Formula & Functional & Remark & 0 K thermochemical limit for the reaction [eV] \\
\hline
the gas-phase dissociative ionization e⁻ + GaMe(OSiMe3) → GaMe + OSiMe3⁺ (rearranged) + 2 e⁻ & r2SCAN-D4//ωB97X-D3(BJ) & not checked against measurements & 9.29 \\